| Crystal | Space group | System | Method | Remark | Result |
|---|---|---|---|---|---|
| OH-terminated amorphous SiO2 (4.1 OH nm⁻²) | - | reaction O-H* + HfCp(NMe2)3 → O-Hf(C5H5)(NMe2)2* + HNMe2 (HfCp(NMe2)3 = (cyclopentadienyl)tris(dimethylamido)hafnium) at a full inhibitor layer of butyltrihydroxysilane (bound by Si(nBu)(OH)3 + H* → SiC4H11O2* + H2O; 2.8 per nm²), 1.45 nm² surface unit cell | r2SCAN+rVV10 | not checked against measurements; one patch of a glass that a learned potential made; the separated products may be too high; the slab has a lower form | E(separated products) − E(separated reactants) -0.21 eV |
| gas-phase ion-pair formation e⁻ + NiCl2(thf) → NiCl2⁻ + THF⁺ + e⁻ | - | thf: tetrahydrofuran | PBE0-D3(BJ)//ωB97X-D3(BJ) | not checked against measurements | thermodynamic threshold energy at 0 K 7.23 eV |
| bond scission of adsorbed Al(CH3)Cl2 that gives Al(CH3)Cl* and Cl* on molybdenum (321) | - | - | r2SCAN+rVV10//rev-vdW-DF2 | this method puts whole depositions too far uphill | reaction energy at infinite separation of the adsorbed species -0.65 eV |
| Sr-doped polar orthorhombic ZrO2 (Pca2₁) with Sr on 3.12% of cation sites and charge-compensating vacancies on 1.56% of O sites | - | (001) film, -3% biaxial strain, one Zr31SrO63 SQS | r2SCAN+rVV10 | - | volume per cation site 32.81 Å^3; average anion off-centring along the polar direction, relative to the fluorite sites 0.310 Å; average in-plane stress (positive = tensile, negative = compressive) -14.2 GPa |
| hydroxylated (0001) surface of α-Al2O3 with a bridging OH density of 15.3 nm⁻² | - | Cl atom (bonded to Ti; accepting an H bond from O; one of 4 alike) of intact adsorbed TiCl4, θ = 0.73 nm⁻² | PBEsol ΔSCF on r2SCAN+rVV10 geometries | not checked against measurements | Cl 2p3/2 core-level shift with respect to Ti-bound Cl in gaseous TiCl4 -4.10 eV |
| gas-phase ion-pair formation e⁻ + SnMeI → SnI⁺ + CH3⁻ + e⁻ | - | - | ωB97M-V//ωB97X-D3(BJ) | not checked against measurements | thermodynamic threshold energy at 0 K 9.28 eV |
| pristine TiN(100) | - | reaction [C2H2N3]* + MoO2Cl2 → Cl* + [C2H2N3]MoO2Cl* at a full inhibitor layer of 1,2,4-triazole (bound by triazole → C2H2N3* + ½ H2; 5.6 per nm²), 1.78 nm² surface unit cell | optB88-vdW//r2SCAN+rVV10 | not checked against measurements; from a constrained structure, not a true saddle | transition-state energy relative to the separated reactants 3.68 eV; E_TS − E_IS, with the adsorbed state as initial state (IS) 4.67 eV |
| bare β-Si3N4(0001) | - | C atom (in CH3O; bonded to 3 H and O) of reacted MeOH (split into CH3O (on Si) and H (on N)), coverage 0.67 per nm² | r2SCAN ΔSCF on r2SCAN+rVV10 geometries | not checked against measurements; the surface is metastable, as it has a lower form; other products may be lower | C 1s binding energy shift relative to C bonded to 3 H and O in gas-phase methanol -1.12 eV; initial-state part of the C 1s shift (relative to C bonded to 3 H and O in gaseous MeOH) 0.30 eV; final-state (screening) part of the C 1s shift (relative to C bonded to 3 H and O in gaseous MeOH) -1.42 eV |
| monoclinic HfO2 | - | Hf self-interstitial, charge +3, spin 1/2, about C1 symmetry, nucleus: O with 4 Hf at 2.03 to 2.29 Å, 4.29 Å from the atom with the most spin | HSE06 | - | isotropic part of the ¹⁷O hyperfine tensor -0.98 MHz; b(¹⁷O) in A∥ = a + 2b -3.28 MHz; ¹⁷O C_Q 1.22 MHz; EFG asymmetry parameter η 0.57; spin density integrated over the atom's Voronoi cell 0.025 electrons; p contribution to the site's PAW-sphere spin magnetisation 0.011 electrons |
| zinc-blende InSb | - | B at an interstitial site | HSE06 + a hydrogenic model with r2SCAN's band mass | an unsure finite-size correction; a lower state may be missing; spin-orbit coupling matters here, and is left out; this method missed its lab check | ε(0/+) − E_v 0.36 eV; E_c − ε(0/+) 0.00 eV |
| the gas-phase dissociation CHF2CN → CF2CN + H | - | parent molecule: difluoroacetonitrile | CCSD(T)//ωB97X-D3(BJ) | not checked against measurements | D_0 4.16 eV |
| rutile SnO2 | P4_2/mnm, tetragonal | Al substituting for Sn, charge 0, spin 1/2, about C2v symmetry, nucleus: Sn with 6 O at 2.06 to 2.11 Å, 4.8 Å from the atom with the most spin | PBEsol on HSE06 geometries | - | spin density integrated over the atom's Voronoi cell -0.001 electrons |
| hydroxylated hexagonal La2O3(0001) (10.0 OH/nm²) | - | (dimethylamino)trimethylsilane adsorbed, 1.20 nm² surface unit cell | r2SCAN+rVV10 | not checked against measurements; the slab has a lower form; the surface has many forms, and lower ones may exist | molecular adsorption energy (negative if bound) -0.79 eV |
| Si (Fd-3m) substitutionally doped with 1.5×10²¹ cm⁻³ B (3.12 at.%) | - | periodically repeated neutral dopants, lattice constants fixed at the undoped r2SCAN values, no SOC | TASK on r2SCAN geometries | not checked against measurements | Fermi level depth below the valence band maximum (undoped host, rigid-band approximation, same hole concentration) 0.445 eV; N(E_F) of the undoped host with rigid bands at the same hole concentration 5.7e+21 per eV per cm³ |
| Ca-doped polar orthorhombic Hf0.5Zr0.5O2 (Pca2₁) with Ca on 3.12% of cation sites and charge-compensating vacancies on 1.56% of O sites | - | (111) film with ε_xx = ε_yy = +2% in the film plane, one Zr16Hf15CaO63 SQS supercell, homogeneous reversal, former spacer layers carrying the polarization afterwards and former polar layers acting as spacers | HSE06 on r2SCAN+rVV10 geometries | another path to the same state is lower | computed VBM–CBM gap (at the transition state) 5.34 eV |
| amorphous In-Ga-Zn oxide (In:Ga:Zn = 2:1:1) | - | O atom (bonded to 2 In and 2 Zn; 2.93 Å from the defect) at interstitial H (charge -1; as H on metal; nearest metals Zn at 1.6 Å, In at 2.0 Å, In at 2.4 Å, Zn at 2.8 Å and Ga at 3.7 Å) | HSE06 on r2SCAN geometries | such values missed their lab check; a learned potential made the glass; usually not the lowest form at this charge; includes a lasting rearrangement of the glass | ¹⁷O quadrupolar coupling constant C_Q -1.79 MHz |
| WSi2(211) slab | I4/mmm, tetragonal | outer planes as cut: W/Si/Si/W at depths of 0.0/0.5/0.9/1.4 Å, axes: 3.2 × 3.2 × 7.9 Å | optB88-vdW//rev-vdW-DF2 | not checked against measurements | surface energy per unit area (at mid-range chemical potentials) 3.07 J/m² |
| isolated neutral Ca–Pd atom pair | - | lowest electronic state found, unrestricted calculation | scalar-relativistic r2SCAN | - | S² expectation value at an internuclear distance of 0.6 Å 2.01; S² expectation value at an internuclear distance of 0.7 Å 0.00; S² expectation value at an internuclear distance of 0.8 Å 0.00; S² expectation value at an internuclear distance of 0.9 Å 0.00; S² expectation value at an internuclear distance of 1 Å 0.00; S² expectation value at an internuclear distance of 1.1 Å 0.00 |
| cubic In2O3 | - | defect pair of F substituting for O and N substituting for O, ground-state configuration in each charge state | HSE06 | the pair may not be bound; not checked against measurements | relaxation volume at charge +2, Fermi level at the top of the valence band 5.4 Å^3; relaxation volume in charge state +2 with the Fermi level at the conduction band minimum 17.3 Å^3; minimum dE_f/dε over defect orientations for biaxial tensile strain in the (001) plane, q = +2, E_F at the VBM -126 meV/%; upper bound over defect orientations of the formation energy change per unit tensile biaxial strain in the (001) plane, charge +2, Fermi level at VBM 64 meV/%; dE_f/dε for uniaxial stress ∥ [110] (ε > 0 in tension, q = +2, E_F = E_VBM, min. over orientations) -70 meV/%; formation energy change per unit tensile strain under [110] uniaxial stress, highest value over orientations, q = +2, E_F at the valence band maximum 52 meV/% |
| amorphous In-Ga-Zn oxide (In:Ga:Zn = 10:1:1) | - | O atom (bonded to 2 In and 1 Zn; 3.83 Å from the defect) at an O vacancy (charge +2; the missing O was bonded to 3 In; nearest metals In at 1.9 Å, In at 2.2 Å, In at 2.6 Å, In at 3.5 Å and In at 3.7 Å) | r2SCAN | such values missed their lab check; a learned potential made the glass; the structure isn't a minimum in HSE06; includes a lasting rearrangement of the glass | ¹⁷O quadrupolar coupling constant C_Q 5.18 MHz; EFG asymmetry parameter η 0.48 |
| amorphous phase of In-Ga-Zn-O with 4:2:3 cation stoichiometry | - | Ga atom (bonded to 4 O; 3.95 Å from the defect) at an O vacancy (charge +2; the missing O was bonded to 2 In and 2 Zn; nearest metals Zn at 2.3 Å, In at 2.5 Å, Zn at 2.6 Å, In at 3.1 Å and In at 3.3 Å) | r2SCAN | not checked against measurements; a learned potential made the glass; without the cell's charged background, about 0.2 eV higher per unit of positive charge; with the core hole its sign may differ | initial-state Ga 1s core-level binding energy shift relative to the Ga average in the defect-free film 0.15 eV; Ga 1s BE shift (initial state only, same atom, defective minus pristine) 0.05 eV |
| low-density a-InGaZnO4 model with ρ = 5.53 g·cm⁻³ | - | O atom (bonded to 2 In and 1 Ga at 1.83 to 2.13 Å), no defects, quench #2 | HSE06 on r2SCAN geometries | such values missed their lab check; a learned potential made the glass | ¹⁷O quadrupolar coupling constant C_Q 4.62 MHz |
| O2 adsorbed on Ru/Si-terminated CsCl-type RuSi(110) precovered with 13.4 O per nm² | - | 0.97 nm² cell | rev-vdW-DF2 | the surface itself rearranges; the layer rearranges into a higher form than its reference, and a lower one may exist; an adsorbed state may be short-lived; it may split as it lands; the layer has a lower arrangement that the search missed; may include a further rebuilding of the surface | total net Bader charge summed over the adsorbate atoms -1.56 e; work function change upon adsorption, ΔΦ 0.18 eV; highest adsorbate normal-mode frequency (harmonic approximation) 821 cm⁻¹ |
| GaAs (space group F-43m) doped with Be to 1.4×10²¹ cm⁻³ (6.25% substitution of Ga) | - | periodically repeated neutral dopants, lattice constants fixed at the undoped r2SCAN values, no SOC | LAK on r2SCAN geometries | not checked against measurements | hole Fermi energy measured down from the top of the valence band 0.335 eV; Fermi level position below the conduction band minimum 1.785 eV |